Simulation summary

Formula & Space group & System & Functional & Remark & Result \\
\hline
aqueous binding of HPO$_{4}$²⁻ to [Sn(H$_{2}$O)$_{5}$]²⁺ yielding [Sn(HPO$_{4}$)(H$_{2}$O)$_{3}$] + 2 H$_{2}$O & - & ligand, in any protonation state: phosphate & ωB97M-V/SMD//B3LYP-D4 with 12 explicit outer waters plus a DLPNO-CCSD(T) correction found without them & the same calculation in ωB97M-V/SMD missed its lab check; the method's mean absolute error on like measurements is 2.3 log units & base-10 logarithm of the binding constant K at 25 °C 6.0 \\
TiO$_{2}$/ZrO$_{2}$ superlattice (anatase structure, (100) orientation) & - & 2 and 1 cation planes in turn, stress-free, space group C2/m, the ideal anatase cell's axes, single domain at 0 K and fixed strain & PBEsol & the same calculation in r2SCAN+rVV10 missed its lab check & ⟨ε$_{s}$⟩ 59.8; static dielectric constant along the stacking direction 57.0; static dielectric tensor component ε$_{aa}$ 57.0; static relative permittivity along the b axis 95.5; zero-frequency relative permittivity for E ∥ c 27.1 \\
F at the Se position paired with a vacancy of Se across the layer in a free-standing 2H-WSe$_{2}$ monolayer & - & - & rev-vdW-DF2 & such values missed their lab check & (+1/0) donor level above the valence band 0.57 eV; (+1/0) donor level below the conduction band 1.03 eV; vacuum-referenced (+1/0) charge transition level -4.75 eV; (0/-1) acceptor level above the valence band 1.37 eV; (0/-1) acceptor level below the conduction band 0.23 eV; vacuum-referenced (0/-1) charge transition level -3.95 eV \\
Cl/Si(001)-(2×1) with ε∥ = −1.5% & - & reaction Sn (second layer) + Si (top layer) → Sn (top layer) + Si (second layer) (direct exchange between the top two layers; the two bonded atoms swap places directly, with no adatom or vacancy to help), periodic surface cell, 2.29 nm² & rev-vdW-DF2//r2SCAN+rVV10 & not checked against measurements & reaction energy -0.06 eV \\
gaseous InF2(NH2)⁻ & - & doublet, anion of: amidodifluoroindium & ωB97X-D3(BJ) & - & central atom–ligand distance d(In–F) 2.046 Å; r(In-N) 2.123 Å; F–In–F angle 107 degrees; θ_F-In-N 105 degrees \\
gaseous LaBr3 & - & name: lanthanum tribromide & binary-encounter-Bethe (BEB) theory on Hartree-Fock orbitals with an ωB97M-V threshold & not checked against measurements; Hartree-Fock's electronic state may differ from DFT's & electron collisional ionisation rate coefficient in a Maxwellian plasma with kT_e = 2 eV 6.2e-16 m³/s; electron collisional ionisation rate coefficient in a Maxwellian plasma with kT_e = 3 eV 5.1e-15 m³/s; electron collisional ionisation rate coefficient in a Maxwellian plasma with kT_e = 5 eV 3.1e-14 m³/s; electron collisional ionisation rate coefficient in a Maxwellian plasma with kT_e = 10 eV 1.4e-13 m³/s \\
the gas-phase dissociative electron attachment e⁻ + HNEt2 → CH3CH2NHCH2CH2 + H⁻ & - & parent molecule: diethylamine & ωB97M-V//ωB97X-D3(BJ) & not checked against measurements & thermochemical onset at 0 K 3.54 eV \\
the gas-phase ligand exchange MoO2Br2 + Zn(C2H5)2 → MoO2(C2H5)Br + Zn(C2H5)Br & - & - & ωB97M-V//ωB97X-D3(BJ) & not checked against measurements & activation enthalpy at 298 K relative to the separated reactants on the singlet surface 3.9 kJ/mol \\
C at a (10-13)[1-210] STGB in hcp Ru & - & solute concentration per unit boundary area: 1.5 nm⁻² & r2SCAN & this method missed its lab check & segregation energy at the most stable site, relative to the most stable site in bulk Ru (negative = bound) -1.34 eV \\
wurtzite AlN with 18.8% Zn on the cation sublattice compensated by V_N on 6.25% of N sites & - & σ = 0, single SQS configuration, Al$_{39}$Zn$_{9}$N$_{45}$ & r2SCAN+rVV10 & not checked against measurements & lattice constant a 3.150 Å; unit-cell dimension along the c axis 5.030 Å \\
amorphous Al$_{2}$O$_{3}$ with 7.2 OH/nm² & - & Mo(C6H6)2 adsorbed, simulation cell cross-section 1.11 nm² & ωB97M-V//r2SCAN+rVV10 & not checked against measurements; a structure isn't fully relaxed; one patch of a glass that a learned potential made; the slab has a lower form & energy of molecular adsorption, with negative values meaning bound -1.00 eV \\
indium phosphide & F-43m, cubic & intrinsic stacking fault (ISF) on (111), 3% out-of-plane tensile strain, with work against the resulting constant stress counted in the energy & PBEsol on r2SCAN geometries & - & −eΔφ across the fault, going toward the cation face (φ = electrostatic potential) 0.016 eV \\
ZrO$_{2}$ in the tetragonal P42/nmc structure with Ta replacing 3.12% of the cations and N replacing 1.56% of the anions & - & σ = 0, single SQS configuration, Zr$_{31}$TaO$_{63}$N & r2SCAN & the same calculation in r2SCAN+rVV10 missed its lab check & ε$_{r}$^S (static, mean) 58.5; ε$_{min}$^S (static, smallest principal value) 18.4; ε$_{2}$^S (static, ε$_{1}$^S ≤ ε$_{2}$^S ≤ ε$_{3}$^S, principal values) 76.8; maximum principal value of the clamped static dielectric tensor (constant strain) 80.4 \\
monoclinic (P21/c) ZrO$_{2}$ with Ce on 6.25% of cation sites, the dopants filling adjacent cation planes in turn, normal to the polar phase's b axis & - & fully relaxed Zr$_{30}$Ce$_{2}$O$_{64}$ supercell & r2SCAN & not checked against measurements & total energy relative to the ferroelectric orthorhombic phase (Pca21) -37.3 meV per formula unit \\
a-In–Ga–Zn–O with cation ratio In:Ga:Zn = 2:1:2 & - & Zn atom (bonded to 4 O; 3.57 Å from the defect) at an O vacancy holding one H (charge -1; as H on metal; the missing O was bonded to 3 In; nearest metals In at 2.1 Å, In at 2.1 Å, In at 2.2 Å, Ga at 3.3 Å and In at 3.3 Å) & LAK on r2SCAN geometries & such values missed their lab check; a learned potential made the glass; metals trap two of the electrons, and in HSE06 such forms are almost never as stable as charge +1 & ⁶⁷Zn NQCC (C_Q) 15.5 MHz \\
gas-phase dissociative ionization e⁻ + Si(OH)2(OMe) → Si(OH)(OMe) + OH⁺ + 2 e⁻ & - & - & ωB97M-V//ωB97X-D3(BJ) & not checked against measurements & thermochemical onset at 0 K 16.18 eV \\